First-principles data

B3LYP-D4/C-PCM gives the aqueous cleavage of the Si-O bond of Si(OH)3-OHf(OH)3 (a cluster model of a silicate of Hf) by water (3 further explicit waters, in pure water, associative path) (remark: this method missed its lab check; the metal has fewer neighbors than in many solids, so may react far more easily than its film; the metal may hold too few waters; forms with a further bridge, which can be much lower, were left out) a rise in G at 25 °C evaluated between the same two points as the ωB97M-V barrier of 92.8 kJ/mol. B3LYP-D4/C-PCM predicts that the attack of water that breaks the Si–Si bond of the SiGe cluster model Si(GeH3)2(OH)-SiH3 in the aqueous phase (3 further explicit waters, in pure water, direct path with no adduct) (remark: this method missed its lab check) has a rise in G at 25 °C evaluated between the same two points as the ωB97M-V barrier of 115.6 kJ/mol. B3LYP-D4/C-PCM predicts that the GeH(OH)2-SiH3 + HO2⁻ reaction in aqueous solution (Ge–Si bond oxidation, SiGe cluster model) (3 further explicit waters, etchant at 1 mol/L, multistep oxidation) (remark: this method missed its lab check; ωB97M-V's barriers for Ge and SiGe are far above those from measured etch rates) has a rise in G at 25 °C evaluated between the same two points as the ωB97M-V barrier of 18.5 kJ/mol. B3LYP-D4/C-PCM predicts that the aqueous cleavage of the Si-Si bond of SiH(OH)-SiH2 in the ring SiH(OH)(SiH2)4 (a cluster model of amorphous silicon) by OH⁻ (3 further explicit waters, etchant at 1 mol/L, direct path with no adduct) (remark: this method missed its lab check; a lower path may exist) has a rise in G at 25 °C evaluated between the same two points as the ωB97M-V barrier of 88.7 kJ/mol. B3LYP-D4/C-PCM predicts that the aqueous cleavage of the Si-Si bond of SiH3-SiH3 (a cluster model of silicon) by OH⁻ with N(CH3)4⁺ (3 further explicit waters, etchant at 1 mol/L, its parts already together, associative path) (remark: this method missed its lab check) has a rise in G at 25 °C evaluated between the same two points as the ωB97M-V barrier of 57.0 kJ/mol. B3LYP-D4/C-PCM gives Si–Ge oxidation by H2O2(aq) in SiGe modeled as the SiH(OH)2-GeH3 cluster (3 further explicit waters, etchant at 1 mol/L, multistep oxidation) (remark: this method missed its lab check; ωB97M-V's barriers for Ge and SiGe are far above those from measured etch rates) a rise in G at 25 °C evaluated between the same two points as the ωB97M-V barrier of 75.8 kJ/mol. B3LYP-D4/C-PCM predicts that neutral Si–N bond hydrolysis in Si(CH3)(NH2)2–NHSiH3 (SiCN cluster model) in water (3 further explicit waters, in pure water, associative path) (remark: this method missed its lab check; ωB97M-V's Si-N barriers are far below those from measured etch rates) has a rise in G at 25 °C evaluated between the same two points as the ωB97M-V barrier of 76.6 kJ/mol. B3LYP-D4/C-PCM predicts that the Nb-O hydrolysis step in acidic wet etching of Nb2O5 (modeled by the NbO(OH)2-ONbO(OH)2 cluster) with aqueous H3O⁺ (3 further explicit waters, etchant at 1 mol/L, hydrolysis) (remark: this method missed its lab check; rough, as its top isn't a saddle; the metal has fewer neighbors than in many solids, so may react far more easily than its film; the metal may hold too few waters; ωB97M-V's barriers on metals are below measured ones; forms with a further bridge, which can be much lower, were left out) has a rise in G at 25 °C evaluated between the same two points as the ωB97M-V barrier of 46.5 kJ/mol. B3LYP-D4/C-PCM predicts that the aqueous cleavage of the Ga-O bond of [Ga(OH)3-OSi(OH)3]⁻ (a cluster model of a silicate of Ga) by water (3 further explicit waters, in pure water, hydrolysis) (remark: this method missed its lab check; the metal has fewer neighbors than in many solids, so may react far more easily than its film; the metal may hold too few waters; ωB97M-V's barriers on metals are below measured ones; forms with a further bridge, which can be much lower, were left out) has a rise in G at 25 °C evaluated between the same two points as the ωB97M-V barrier of 72.7 kJ/mol. B3LYP-D4/C-PCM gives aqueous-phase scission of the silicon–nitrogen bond in Si(OH)3-NHCH3 (a molecular model for SiCN) by HF (3 further explicit waters, etchant at 1 mol/L, associative path) (remark: this method missed its lab check; ωB97M-V's Si-N barriers are far below those from measured etch rates) a rise in G at 25 °C evaluated between the same two points as the ωB97M-V barrier of 17.7 kJ/mol. B3LYP-D4/C-PCM predicts that neutral Si–Ge bond hydrolysis in SiH2(GeH3)–GeH3 (SiGe cluster model) in water (3 further explicit waters, in pure water, associative path) (remark: this method missed its lab check; ωB97M-V's barriers for Ge and SiGe are far above those from measured etch rates) has a rise in G at 25 °C evaluated between the same two points as the ωB97M-V barrier of 128.4 kJ/mol. B3LYP-D4/C-PCM predicts that Mo-O bond breaking by Cl⁻(aq) in MoO3 modeled as a MoO2(OH)-OMoO2OH cluster (3 further explicit waters, etchant at 1 mol/L, a path on which the metal first binds the new group) (remark: this method missed its lab check; the metal has fewer neighbors than in many solids, so may react far more easily than its film; the metal may hold too few waters; ωB97M-V's barriers on metals are below measured ones; forms with a further bridge, which can be much lower, were left out) has a rise in G at 25 °C evaluated between the same two points as the ωB97M-V barrier of 33.9 kJ/mol.